PdNiSi2 [Pmc21] by GGA-PBE → cell volume per atom 13.6 Å³/atom
C54-TiSi2, (0 0 1) face, thickness t = 10.6 Å by optB86b-vdW (remark: doubtful: it includes the strain energy of another functional's geometry) → surface energy γ 2.17 J m⁻²
Pb2SSe [R-3m], (11-20) surface, 6.5 Å film by optB88-vdW → vacuum work function 4.43 eV
Mg4P2Se [P4/mmm], Te on the Se site (Te(Se)), sublattice concentration 1/4 by GGA-PBEsol → density of states N(E) averaged over approximately EF ± 0.4 eV 0.404 states/eV per atom
CuGaSTe [R3m], (11-20) surface, 6.0 Å film by PET-OMAD-S+D3(BJ) (machine-learned potential) → surface energy γ 0.62 J m⁻²
ordered Ge0.25Si0.75O2 [C2], neutral Si vacancy (V(Si)) (site 2 of 2), 24-atom simulation cell by GGA-PBE → average outward displacement of the defect's nearest neighbors -0.193 angstrom, largest host-atom relaxation distance 0.819 angstrom
ordered Sc0.6Al0.4N [C2/m] by r²SCAN → cell volume per atom 10.2 Å³/atom
ordered W0.5Mo0.5Si2 [C2/m], (1 0 0) face, thickness t = 11.8 Å by WC (remark: doubtful: it includes the strain energy of another functional's geometry) → surface energy γ 2.62 J m⁻²
Hf2S2SeTe [P3m1], Lu substituting for Hf (6-fold site), 1 in 8 by DFT-LDA (remark: doubtful: it includes the strain energy of another functional's geometry) → substitution energy E_sub -0.28 eV
InGaAsSb [R3m] by GGA-PBE → cell volume per atom 30.1 Å³/atom
CaZn2Si2 [Imm2], (100) surface, 8.2 Å film by GGA-PBE → vacuum work function 3.86 eV
Mg3BeO4 [Cm] by GGA-PBE → me* 0.37 m_0